Formula & Space group & Method & Interband ε2 averaged over 800–2500 nm \\
\hline
tetragonal YCo₂GeP & I4mm, No. 107 & DFT (r2SCAN) & 21 \\